Cl_O in a-InGaZnO₄, on the oxygen site formerly bound to gallium at 1.90 Å, zinc at 2.13 Å and indium at 2.18 and 2.25 Å / HISS (remark: a learned potential made the glass; not checked against measurements; one site in one model; the ion has left its site, so it's more like an interstitial near a neutral vacancy; includes a lasting rearrangement of the glass) / transition level below conduction band (+1/-1): -0.42 eV